Simulation summary

According to r²SCAN on HSE06 geometries, a substitutional Co impurity at the Si site (Co_Si) in disilicon dinitride oxide [Cmc21] (charge -1, spin 2, about C1 symmetry, nucleus: N with 2 Si at 1.68 Å and 1 Co at 1.88 Å, 1.88 Å from the atom with the most spin, mean of 2 alike) has a ¹⁴N nuclear quadrupole coupling constant of -1.15 MHz and a site spin magnetisation (Voronoi-cell integration) of 0.206 electrons.
According to r²SCAN on HSE06 geometries, a substitutional Sc impurity at the Al site neighboring a substitutional Be impurity at the Al site (Sc_Al–Be_Al) in wurtzite aluminum nitride [P63mc] (charge +1, spin 1, about C1 symmetry, nucleus: N with 3 Al at 1.89 Å, with the most spin) has a ¹⁴N nuclear quadrupole coupling constant of 5.47 MHz and a site spin magnetisation (Voronoi-cell integration) of 0.727 electrons.
At the HSE06 level, a substitutional Si impurity at the B site neighboring B on the N site (Si_B–B_N) in h-boron nitride (at the measured lattice, charge 0, spin 1/2, about Cs symmetry, nucleus: N with 3 B at 1.43 to 1.46 Å, 2.54 Å from the atom with the most spin, mean of 2 alike) (remark: the sign means little, as η is near 1) shows a ¹⁴N nuclear quadrupole coupling constant of 0.56 MHz and a ηQ of 0.98.
According to r²SCAN on HSE06 geometries, Si on the N site neighboring Si on the N site (Si_N–Si_N) in β-silicon nitride [P63/m] (charge +1, spin 1/2, on the N site with 3 Si at a mean 1.73 Å and the N site with 3 Si at a mean 1.73 Å, about C3 symmetry, nucleus: N with 3 Si at 1.71 to 1.72 Å, 3.14 Å from the atom with the most spin, mean of 3 alike) (remark: this charge is never the stable one) has a ¹⁴N nuclear quadrupole coupling constant of -1.77 MHz and a site spin magnetisation (Voronoi-cell integration) of 0.001 electrons.
According to r²SCAN on HSE06 geometries, a substitutional Si impurity at the Ga site neighboring a substitutional Li impurity at the Ga site (Si_Ga–Li_Ga) in wurtzite gallium(III) nitride [P63mc] (charge +1, spin 1, about C1 symmetry, nucleus: N with 3 Ga at 1.90 to 1.92 Å and 1 Li at 1.93 Å, 3.37 Å from the atom with the most spin) has a ¹⁴N nuclear quadrupole coupling constant of -1.27 MHz and a site spin magnetisation (Voronoi-cell integration) of 0.121 electrons.